Simulation summary

LaFeSi (space group P4/nmm), gap: HSE06, wavelength: 365, period: 100, width: 30, height: 150 | Meep, on r2SCAN | wire-grid polarizer extinction ratio at 365 nm 32.9 dB | transmission of the wire grid at 365 nm 64 %
HfLuN₂ (space group R-3m, no. 166) | Meep, on r2SCAN | wire-grid polarizer extinction ratio at 365 nm 6.0 dB | transmission of the wire grid at 365 nm 78 %
HfTaC2 (space group R-3m) | Meep, on r2SCAN | wire-grid polarizer extinction ratio at 365 nm 27.9 dB | transmission of the wire grid at 365 nm 66 %
Al₂MnSi (space group P4₂/mnm, no. 136), gap: own, wavelength: 365, period: 100, width: 30, height: 150 | Meep, on r2SCAN with the gap of VASP's r2SCAN | wire-grid polarizer extinction ratio at 365 nm 51.7 dB | transmission of the wire grid at 365 nm 59 %
La6Ir3Sn (space group P21/m) | Meep, on r2SCAN | wire-grid polarizer extinction ratio at 365 nm 31.6 dB | transmission of the wire grid at 365 nm 65 %
Heusler Co2HfSn (space group Fm-3m) | Meep, on r2SCAN | wire-grid polarizer extinction ratio at 365 nm 51.7 dB | transmission of the wire grid at 365 nm 59 %
Cu11V6O26 (space group P-1), gap: own, wavelength: 365, period: 100, width: 30, height: 150 | Meep, on r2SCAN+U | wire-grid polarizer extinction ratio at 365 nm 8.7 dB | transmission of the wire grid at 365 nm 81 %
Mn2CoSn3 (space group Cmmm) | Meep, on r2SCAN | wire-grid polarizer extinction ratio at 365 nm 23.7 dB | transmission of the wire grid at 365 nm 65 %
Co₃O₈Zn₂ (space group P6₃mc, no. 186) | Meep, on r2SCAN with the gap of HSE06 | wire-grid polarizer extinction ratio at 365 nm 12.8 dB | transmission of the wire grid at 365 nm 75 %
Al₆BTa₁₀ (space group P-31m, no. 162) | Meep, on r2SCAN | wire-grid polarizer extinction ratio at 365 nm 29.1 dB | transmission of the wire grid at 365 nm 66 %
AlCu₄La (space group Cmmm, no. 65) | Meep, on r2SCAN | wire-grid polarizer extinction ratio at 365 nm 21.0 dB | transmission of the wire grid at 365 nm 64 %
Al₄C₆Hf₃ (space group R-3m, no. 166) | Meep, on r2SCAN | wire-grid polarizer extinction ratio at 365 nm 16.7 dB | transmission of the wire grid at 365 nm 71 %
Fe₅Ni₂ (space group I4/mmm, no. 139) | Meep, on r2SCAN | wire-grid polarizer extinction ratio at 365 nm 30.0 dB | transmission of the wire grid at 365 nm 67 %
CaIr₂Zn₉ (space group I4₁/amd, no. 141) | Meep, on r2SCAN | wire-grid polarizer extinction ratio at 365 nm 26.0 dB | transmission of the wire grid at 365 nm 68 %
Mo₁₆O₄₄Y (space group P1, no. 1) | Meep, on r2SCAN+U with the gap of HSE06 | wire-grid polarizer extinction ratio at 365 nm 2.9 dB | transmission of the wire grid at 365 nm 87 %
Ag₂HgS₃SeSn (space group Cm, no. 8) | Meep, on r2SCAN with the gap of HSE06 | wire-grid polarizer extinction ratio at 365 nm 9.8 dB | transmission of the wire grid at 365 nm 78 %